{"formula": "low quartz (SiO2)", "case": "native Si interstitial, charge +4, C1 symmetry, atom: the defect's Si, with 4 O as neighbours", "xc": "DFT-r2SCAN", "remark": "further local modes may be missing", "highest single-atom vibrational wavenumber with all other atoms frozen [cm^-1]": 788, "single-atom vibrational frequency along the axis of intermediate stiffness with all other atoms frozen [cm^-1]": 674, "Einstein-oscillator wavenumber ν̃_E for one atom vibrating along its axis of smallest force constant in an otherwise rigid lattice [cm^-1]": 449}
{"formula": "hexagonal GaN", "case": "F atom occupying a N lattice site, charge +2, C3v symmetry, atom: the defect's F, with 4 Ga as neighbours", "xc": "RPBE at r2SCAN's lattice", "Einstein frequency along the stiffest axis (all other atoms fixed, 72-site supercell, single k-point) [cm^-1]": 247}
{"formula": "diamond cubic Si", "sg": "Fd-3m", "case": "Au on Si's site next to interstitial Si, charge -1, C3v symmetry, atom: the defect's Si, with 1 Au and 9 Si as neighbours", "xc": "PBEsol at r2SCAN's lattice", "Einstein frequency along the stiffest axis (all other atoms fixed, 64-site supercell, single k-point) [cm^-1]": 366}
{"formula": "monoclinic HfO2", "case": "H–Al defect pair (H_i–Al_Hf), charge 0, C1 symmetry, atom: the defect's H, with 1 O and 1 Hf as neighbours", "xc": "DFT-r2SCAN", "highest single-atom vibrational wavenumber with all other atoms frozen [cm^-1]": 3521, "single-atom vibrational frequency along the axis of intermediate stiffness with all other atoms frozen [cm^-1]": 954, "Einstein-oscillator wavenumber ν̃_E for one atom vibrating along its axis of smallest force constant in an otherwise rigid lattice [cm^-1]": 551}
{"formula": "bixbyite In2O3", "sg": "Ia-3", "case": "Ge on In's site next to N on O's site, charge 0, C1 symmetry, atom: the defect's N, with 1 Ge, 3 In and 1 O as neighbours", "xc": "DFT-r2SCAN", "highest single-atom vibrational wavenumber with all other atoms frozen [cm^-1]": 663, "single-atom vibrational frequency along the axis of intermediate stiffness with all other atoms frozen [cm^-1]": 531, "Einstein-oscillator wavenumber ν̃_E for one atom vibrating along its axis of smallest force constant in an otherwise rigid lattice [cm^-1]": 497}
{"formula": "cubic diamond (C)", "case": "O–Be defect pair (O_C–Be_C), charge -2, Cs symmetry, atom: the defect's Be, with 1 O and 3 C as neighbours", "xc": "HSE06 at r2SCAN's lattice", "highest single-atom vibrational wavenumber with all other atoms frozen [cm^-1]": 1009}
{"formula": "periclase (MgO)", "case": "H–H defect pair (H_i–H_i), charge 0, C3v symmetry, atom: one of the defect's two H, with 1 H and 4 Mg as neighbours", "xc": "DFT-r2SCAN", "remark": "the structure may be metastable in r2SCAN; the structure changed as it relaxed", "highest single-atom vibrational wavenumber with all other atoms frozen [cm^-1]": 2903, "single-atom vibrational frequency along the axis of intermediate stiffness with all other atoms frozen [cm^-1]": 1233, "Einstein-oscillator wavenumber ν̃_E for one atom vibrating along its axis of smallest force constant in an otherwise rigid lattice [cm^-1]": 1222}
{"formula": "InGaZnO4", "sg": "P2/m, no. 10", "case": "O–Si defect pair (O_i–Si_Ga), Ga and Zn ordered in rows, charge +1, C1 but nearly Cs symmetry, atom: the defect's O, with 1 O, 1 Si and 1 In as neighbours", "xc": "DFT-r2SCAN", "highest single-atom vibrational wavenumber with all other atoms frozen [cm^-1]": 751, "single-atom vibrational frequency along the axis of intermediate stiffness with all other atoms frozen [cm^-1]": 613, "Einstein-oscillator wavenumber ν̃_E for one atom vibrating along its axis of smallest force constant in an otherwise rigid lattice [cm^-1]": 289}
{"formula": "HfSiO4", "sg": "I41/amd", "case": "vacancy of Hf next to interstitial H, charge -1, C1 symmetry, atom: the defect's H, with 1 O as neighbours", "xc": "DFT-r2SCAN", "remark": "further local modes may be missing", "highest single-atom vibrational wavenumber with all other atoms frozen [cm^-1]": 3416, "single-atom vibrational frequency along the axis of intermediate stiffness with all other atoms frozen [cm^-1]": 873, "Einstein-oscillator wavenumber ν̃_E for one atom vibrating along its axis of smallest force constant in an otherwise rigid lattice [cm^-1]": 575}
{"formula": "4H-SiC", "case": "Ti–O defect pair (Ti_Si–O_C), 4H polytype, charge 0, Cs symmetry, atom: the defect's O, with 2 Si and 1 Ti as neighbours", "xc": "HSE06 at r2SCAN's lattice", "remark": "the ground state's spin is unsure", "highest single-atom vibrational wavenumber with all other atoms frozen [cm^-1]": 740}
{"formula": "monoclinic Ga2O3", "case": "C–C defect pair (C_O–C_O), charge +2, at a 3-fold site of O, C1 symmetry, atom: the other of the defect's two C, with 1 C and 1 Ga as neighbours", "xc": "DFT-r2SCAN", "highest single-atom vibrational wavenumber with all other atoms frozen [cm^-1]": 1396, "single-atom vibrational frequency along the axis of intermediate stiffness with all other atoms frozen [cm^-1]": 409, "Einstein-oscillator wavenumber ν̃_E for one atom vibrating along its axis of smallest force constant in an otherwise rigid lattice [cm^-1]": 347}
{"formula": "beta-Si3N4", "case": "H–Ti defect pair (H_i–Ti_Si), charge -2, Cs symmetry, atom: the defect's H, with 2 Si, 1 Ti and 3 N as neighbours", "xc": "DFT-r2SCAN", "highest single-atom vibrational wavenumber with all other atoms frozen [cm^-1]": 1709, "single-atom vibrational frequency along the axis of intermediate stiffness with all other atoms frozen [cm^-1]": 1586, "Einstein-oscillator wavenumber ν̃_E for one atom vibrating along its axis of smallest force constant in an otherwise rigid lattice [cm^-1]": 1423}